Calculated properties

tetragonal CuHg2AlS4 (I-4, No. 82), Al(Cu) defect
functional: r2SCAN with HSE06 band edges
remark: further charges may be stable
transition level ε(2+/+) measured from the VBM: 1.30 eV
transition level ε(2+/+) measured down from the CBM: 0.03 eV
transition level ε(+/0) measured from the VBM: 1.33 eV
transition level ε(+/0) measured down from the CBM: 0.01 eV

rhombohedral PtO2N2 (R-3m, No. 166), Cl(O) defect
functional: DD-RSH-CAM
transition level ε(+/0) measured from the VBM: 2.42 eV
transition level ε(+/0) measured down from the CBM: 2.34 eV

Ba13Sn8Si6As22 (I-42m), O on As's site, site 8g at 0.19 0 0.5
functional: r2SCAN+rVV10 with HSE06 band edges
remark: further charges may be stable
transition level ε(+/-) measured from the VBM: 1.08 eV
transition level ε(+/-) measured down from the CBM: 0.10 eV

theta-Al2O3, (Si(Al) + N(O)) complex
functional: r²SCAN
transition level ε(2+/+) measured from the VBM: -0.58 eV
transition level ε(+/0) measured from the VBM: 0.91 eV

triclinic Bi2S6O21 (P-1, No. 2), Cu(i) defect
functional: HSE
remark: further charges may be stable
transition level ε(2+/+) measured from the VBM: 2.58 eV
transition level ε(2+/+) measured down from the CBM: 3.44 eV
transition level ε(+/-) measured from the VBM: 3.68 eV
transition level ε(+/-) measured down from the CBM: 2.34 eV

α-quartz SiO2 (P3221, No. 154), (Cu(i) + C(O)) complex
functional: PBE0
remark: the host may rearrange around C_O–Cu_i(-3); C_O–Cu_i(-3) may not be converged
transition level ε(-/3-) measured from the VBM: 7.87 eV

KH (Fm-3m), Cd on K's site
functional: r2SCAN with HSE06 band edges
remark: further charges may be stable
transition level ε(+/-) measured from the VBM: 2.97 eV
transition level ε(+/-) measured down from the CBM: 1.53 eV

wadsleyite (Mg2SiO4) (Imma, No. 74), Mg(i) defect
functional: HSE
remark: further charges may be stable
transition level ε(2+/0) measured from the VBM: 5.28 eV
transition level ε(2+/0) measured down from the CBM: 1.35 eV

3C-SiC (F-43m, No. 216), Fe(Si) defect
functional: r2SCAN with HSE06 band edges
transition level ε(2+/+) measured from the VBM: 0.43 eV
transition level ε(2+/+) measured down from the CBM: 1.80 eV
transition level ε(+/0) measured from the VBM: 1.01 eV
transition level ε(+/0) measured down from the CBM: 1.22 eV
transition level ε(0/-) measured from the VBM: 1.55 eV
transition level ε(0/-) measured down from the CBM: 0.68 eV

monoclinic Rb2SrThS4 (P2/m, No. 10), Va(Rb) defect, Wyckoff site 1a, x = 0, y = 0, z = 0
functional: r2SCAN+rVV10 with HSE06 band edges
remark: further charges may be stable
transition level ε(0/-) measured from the VBM: 0.48 eV
transition level ε(0/-) measured down from the CBM: 2.73 eV

orthorhombic SnTe (Pnma, No. 62), Sb(Sn) defect
functional: HSE
transition level ε(+/0) measured from the VBM: 0.47 eV
transition level ε(+/0) measured down from the CBM: 0.00 eV

ZrSiO4 (I41/amd), F on O's site next to La on Zr's site
functional: PBE0
transition level ε(+/0) measured from the VBM: 0.62 eV

Ba2Sn (Pnma), B on Sn's site
functional: HSE
transition level ε(2+/+) measured from the VBM: 0.04 eV
transition level ε(2+/+) measured down from the CBM: 0.32 eV

tetragonal Li2SrGeS4 (I-42m, No. 121), F(S) defect
functional: HSE
transition level ε(+/-) measured from the VBM: 2.11 eV
transition level ε(+/-) measured down from the CBM: 1.14 eV

monoclinic Sr2In2O5 (C2/m, No. 12), F(O) defect, Wyckoff site 2a, x = 0, y = 0, z = 0
functional: HSE
transition level ε(+/0) measured from the VBM: 3.01 eV
transition level ε(+/0) measured down from the CBM: 0.02 eV

cubic Mg3HgTe4 (P-43m, No. 215), Va(Mg) defect
functional: HSE
remark: further charges may be stable
transition level ε(2+/0) measured from the VBM: 0.53 eV
transition level ε(2+/0) measured down from the CBM: 1.46 eV
transition level ε(0/2-) measured from the VBM: 1.02 eV
transition level ε(0/2-) measured down from the CBM: 0.96 eV

K3ErSi3O8(OH)2 (Pnma), Mg on Er's site
functional: r2SCAN with HSE06 band edges
remark: further charges may be stable; 4f levels left out
transition level ε(0/-) measured from the VBM: 2.19 eV
transition level ε(0/-) measured down from the CBM: 4.35 eV

monoclinic HfO2 (P21/c, No. 14), (N(i) + Si(Hf)) complex
functional: PBE0
transition level ε(5+/3+) measured from the VBM: 0.79 eV
transition level ε(3+/2+) measured from the VBM: 1.96 eV
transition level ε(2+/+) measured from the VBM: 2.73 eV
transition level ε(+/-) measured from the VBM: 3.03 eV

monoclinic Ba3As2P4O16 (C2/c, No. 15), As(i) defect
functional: r2SCAN with HSE06 band edges
remark: further charges may be stable
transition level ε(3+/2+) measured from the VBM: 2.44 eV
transition level ε(3+/2+) measured down from the CBM: 3.72 eV
transition level ε(2+/+) measured from the VBM: 2.46 eV
transition level ε(2+/+) measured down from the CBM: 3.71 eV
transition level ε(+/0) measured from the VBM: 2.77 eV
transition level ε(+/0) measured down from the CBM: 3.40 eV

Zn2Si2As3P (C2), O on P's site
functional: r2SCAN with HSE06 band edges
transition level ε(+/-) measured from the VBM: 1.11 eV
transition level ε(+/-) measured down from the CBM: 0.68 eV

monoclinic CaInF5 (C2/c, No. 15), H(i) defect
functional: DD-RSH-CAM
transition level ε(+/-) measured from the VBM: 8.75 eV
transition level ε(+/-) measured down from the CBM: 2.96 eV

Y2MoO3(SeO3)3 (P-1), interstitial H
functional: r2SCAN with HSE06 band edges
transition level ε(+/0) measured from the VBM: 2.82 eV
transition level ε(+/0) measured down from the CBM: 1.36 eV
transition level ε(0/-) measured from the VBM: 3.42 eV
transition level ε(0/-) measured down from the CBM: 0.77 eV

orthorhombic Si2Se (Cmcm, No. 63), I(Se) defect
functional: HSE
transition level ε(+/0) measured from the VBM: 0.45 eV
transition level ε(+/0) measured down from the CBM: 0.06 eV

3R-WSe2, Va(Se) defect, Wyckoff site 3a, x = 0, y = 0, z = 0.25
functional: r2SCAN+rVV10 with HSE06 band edges
transition level ε(0/-) measured from the VBM: 1.10 eV
transition level ε(0/-) measured down from the CBM: 0.44 eV

monoclinic Ca6Sb2AsP (P21/c, No. 14), Sb(P) defect
functional: r2SCAN+rVV10 with HSE06 band edges
transition level ε(+/0) measured from the VBM: 0.20 eV
transition level ε(+/0) measured down from the CBM: 1.50 eV

tetragonal KBi4F13 (I-4, No. 82), O(F) defect, on the 2c site with fractional coordinates (0, 0.5, 0.25)
functional: HSE
transition level ε(3+/+) measured from the VBM: 0.93 eV
transition level ε(3+/+) measured down from the CBM: 5.67 eV
transition level ε(+/0) measured from the VBM: 1.13 eV
transition level ε(+/0) measured down from the CBM: 5.47 eV
transition level ε(0/-) measured from the VBM: 1.35 eV
transition level ε(0/-) measured down from the CBM: 5.26 eV

monoclinic InAl3N4 (Cm, No. 8), Si(Al) defect, Wyckoff site 2a, x = 0.5, y = 0, z = 0.5
functional: HSE
transition level ε(+/0) measured from the VBM: 3.46 eV
transition level ε(+/0) measured down from the CBM: 0.04 eV

tetragonal LaAgOTe (P4/nmm, No. 129), Mg(La) defect
functional: HSE
transition level ε(0/-) measured from the VBM: 0.03 eV
transition level ε(0/-) measured down from the CBM: 2.37 eV

orthorhombic Mg2GaSbN4 (Pmn21, No. 31), Si(Ga) defect
functional: DD-RSH-CAM
transition level ε(+/0) measured from the VBM: 3.19 eV
transition level ε(+/0) measured down from the CBM: 0.03 eV

cubic In3AlAs4 (P-43m, No. 215), Mg(In) defect
functional: HSE
transition level ε(0/-) measured from the VBM: 0.04 eV
transition level ε(0/-) measured down from the CBM: 0.99 eV

cubic diamond (C), (S(C) + Ge(C)) complex
functional: HSE
transition level ε(2+/+) measured from the VBM: 2.30 eV
transition level ε(2+/+) measured down from the CBM: 3.00 eV
transition level ε(+/0) measured from the VBM: 3.38 eV
transition level ε(+/0) measured down from the CBM: 1.92 eV
transition level ε(0/-) measured from the VBM: 5.01 eV
transition level ε(0/-) measured down from the CBM: 0.30 eV

schafarzikite-type MgSb2O4, Te(Sb) defect
functional: DD-RSH-CAM
remark: further charges may be stable
transition level ε(+/-) measured from the VBM: 3.36 eV
transition level ε(+/-) measured down from the CBM: 0.90 eV
transition level ε(-/3-) measured from the VBM: 4.06 eV
transition level ε(-/3-) measured down from the CBM: 0.20 eV